{"formula": "melt-quenched amorphous InGaZnO4 (quench rate 3 K/ps)", "case": "O atom (bonded to 2 Ga and 1 Zn at 1.82 to 1.95 Å), quenched, defect-free, sample ID 7", "xc": "r2SCAN with semicore states", "remark": "such values missed their lab check; a learned potential made the glass", "quadrupole coupling C_Q of ¹⁷O [MHz]": 4.77}